Relaxed structures from a DFT study of the reaction TaF5* → TaF4* + F* on Si-terminated TaSi2(10-12) precovered with 7.9 Cl per nm²

They can include metastable forms and reference structures, such as a clean host or a free molecule. Learned potentials proposed many of the starting structures, and made any amorphous part.

A slab (Cl12Si60Ta27), relaxed in rev-vdW-DF2 with the first 45 atoms held:
99
Lattice="14.3049 0 0 -4.6427 10.6756 0 0 0 25" pbc="T T F"
Si 10.787 1.638 6
Si 6.519 2.264 6.038
Si -0.298 5.197 6
Si 9.74 5.822 6.038
Si 2.923 8.755 6
Si -1.344 9.381 6.038
Si 13.721 0.529 6.488
Si 2.636 4.087 6.488
Si 5.857 7.646 6.488
Ta 8.317 0.564 6.88
Si 4.068 1.101 6.86
Ta 11.538 4.123 6.88
Si 7.289 4.66 6.86
Ta 0.454 7.681 6.88
Si 10.509 8.218 6.86
Ta 0.257 3.004 7.31
Ta 3.478 6.563 7.31
Ta 6.698 10.121 7.31
Ta 1.67 0.107 7.74
Ta 4.891 3.665 7.74
Ta 8.112 7.224 7.74
Si 9.069 3.049 7.759
Si -2.015 6.607 7.759
Si 1.205 10.166 7.759
Si 12.182 1.921 8.132
Si 1.098 5.48 8.132
Si 4.319 9.038 8.132
Si 6.761 2.045 8.581
Si 2.493 2.671 8.62
Si 9.981 5.604 8.581
Si 5.714 6.229 8.62
Si -1.103 9.162 8.581
Si 8.935 9.788 8.62
Si 9.695 0.936 9.069
Si -1.389 4.494 9.069
Si 1.831 8.053 9.069
Si 0.042 1.508 9.442
Si 3.263 5.067 9.442
Si 6.483 8.625 9.442
Ta 4.291 0.971 9.461
Ta 7.512 4.53 9.461
Ta 10.733 8.088 9.461
Ta 10.536 3.411 9.891
Ta -0.548 6.97 9.891
Ta 2.672 10.528 9.891
Ta 11.938 0.501 10.294
Si 5.053 3.456 10.322
Ta 0.859 4.067 10.34
Si 8.296 7.014 10.327
Ta 4.09 7.637 10.272
Si -2.823 10.552 10.326
Si 8.139 2.327 10.677
Si 11.354 5.878 10.687
Si 0.316 9.431 10.677
Si 1.719 6.665 11.129
Si 9.162 9.573 11.122
Si 2.664 2.429 11.25
Si 12.793 3.104 11.213
Si 4.965 10.226 11.156
Si 5.896 6.026 11.283
Si 8.863 4.894 11.696
Si -2.21 8.46 11.746
Si 5.618 1.369 11.774
Ta 3.511 4.986 11.952
Ta 6.739 8.552 12.007
Ta 0.246 1.325 12.061
Si 10.233 1.91 12.128
Si -0.829 5.427 12.056
Si 2.573 9.002 12.117
Ta 3.317 0.192 12.387
Ta 6.553 3.762 12.421
Ta 9.742 7.337 12.466
Ta 7.904 0.83 12.757
Ta 0.127 7.933 12.769
Ta 11.076 4.541 12.88
Si 4.35 7.425 12.875
Si 1.218 4.6 12.967
Si 12.275 1.849 13.197
Si 4.198 2.879 13.245
Si 7.321 6.308 13.285
Si -3.565 9.752 13.439
Si 0.993 10.212 13.474
Si -1.992 6.831 13.64
Si 8.302 9.978 13.575
Si 8.801 3.128 13.698
Si 4.951 9.723 13.72
Si 2.183 6.667 13.9
Cl 0.759 2.809 14.168
Cl 3.425 1.41 14.705
Cl 9.794 5.995 14.669
Cl 5.672 3.654 14.835
Cl 12.054 3.276 14.921
Cl 6.718 0.47 15.089
Cl 6.721 6.597 15.28
Cl -2.963 9.489 15.469
Cl 8.12 10.322 15.654
Cl 8.85 3.059 15.799
Cl 4.889 9.379 15.789
Cl 2.644 6.22 15.896
